formula	theory	shortest bond from adsorbate Sc to surface Al [Å]	shortest bond from adsorbate C to surface Al [Å]	shortest bond from adsorbate C to surface Sc [Å]	shortest bond from adsorbate H to surface Sc [Å]	longest Sc-C bond length within the adsorbate [Å]	longest C-C bond length within the adsorbate [Å]
Sc(cyclo[CCHCHCHCH])Cp adsorbed on Al/Sc-terminated Al3Sc(111)	rev-vdW-DF2	2.91	2.14	2.36	2.15	2.54	1.45